{"formula": "amorphous InGaZnO4 with 6.9 OH per nm²", "case": "band of the bend of OH bonded to Ga and In (the 2nd highest in wavenumber of 3 such; one mode per cell) at the reacting site before the step O-H* + O-AlMe2* → (O)2AlMe* + CH4 (earlier: AlMe3 monomer binds at O-H and loses Me as CH4), 1.2 nm² cell", "xc": "r2SCAN+rVV10", "remark": "not checked against measurements; one small patch, and a learned potential made the glass; noisy force constants", "out-of-plane IR intensity per cell [km/mol]": 26}
{"formula": "adsorbate-free Ru(0001)", "case": "band of the bend of CH bonded to two C and Ru (the 6th highest in wavenumber of 7 such; 3 modes per cell) at the reacting site after the step RuCp2 → Ru(C5H5)* + C5H5*, cell area 1.0 nm²", "xc": "rev-vdW-DF2", "remark": "not checked against measurements; the product may have lower forms", "out-of-plane IR intensity per cell [km/mol]": 0.2}
{"formula": "hydroxylated α-cristobalite SiO2(101) (single silanols, 4.9 OH/nm²)", "case": "band of the O-H stretch of weakly hydrogen-bonded OH bonded to Hf and Si (one mode per cell) at the reacting site after the step O-HfI3* + NH3 → O-HfI2(NH2)* + HI (earlier: HfI4 binds at O-H and loses I as HI), cell area 1.6 nm²", "xc": "r2SCAN+rVV10", "remark": "not checked against measurements; the product may have lower forms", "out-of-plane IR intensity per cell [km/mol]": 19}
{"formula": "H-saturated Si(100)-2×1 (two H per dimer, one on each Si)", "case": "band of the antisymmetric deformation of CH3 bonded to C (2 modes per cell) at the reacting site after the step Si-H* + Si(nPr)Cl3 → Si-Si(nPr)Cl2* + HCl, cell area 1.2 nm²", "xc": "r2SCAN+rVV10", "remark": "not checked against measurements; the product may have lower forms", "out-of-plane IR intensity per cell [km/mol]": 5.4}